Simulation summary

Compound & Symmetry & System & Functional & Remark & Result & lab value \\
\hline
NiF3 & R-3 & (11-20) surface, 7.2 Å film & vdW-DF & - & net spin moment 0.25 μB per atom & - \\
Ga$_{2}$In$_{3}$As$_{2}$PSb$_{2}$ & #5 & - & GAM & - & enthalpy of formation -0.10 eV/atom & - \\
Sc$_{5}$Si$_{3}$ & #193 & manganese-on-scandium substitution (15-fold site), 1 of 20 replaced & GGA-PBEsol & - & lattice parameter a 7.800 Å; unit cell dimension c 5.727 Å; average bond length at the dopant site (15 nearest neighbors) 3.165 Å; relative change in volume per atom -1.463 % & - \\
GaZnCoRh & #216 & lead-on-gallium substitution, 1 of 8 replaced & HSE & - & substitution energy 2.00 eV & - \\
Bi2O2S & C2/c & Pb substituting for Bi, 1 in 16 & r²SCAN & doubtful & M$_{tot}$ per cell 0.999 μ_B & - \\
rutile MgF2 & P42/mnm & - & r²SCAN & - & calculated width of the largest electronic gap close to E$_{F}$ 8.071 eV; calculated energy gap between occupied and unoccupied states 8.071 eV & band gap = 12.2 eV \\
ZnHgCd$_{2}$Se$_{4}$ & #38 & neutral vacancy on the selenium sublattice (next to 2 Cd and 2 Zn), 32 atoms/cell & GW (G₀W₀@r2SCAN) & - & calculated width of the largest electronic gap close to E$_{F}$ 1.215 eV; calculated energy gap between occupied and unoccupied states 1.215 eV & - \\
L12 Pt$_{3}$Ti & #221 & lead-on-platinum substitution, 1 of 24 replaced & r²SCAN & - & substitution energy 3.40 eV & - \\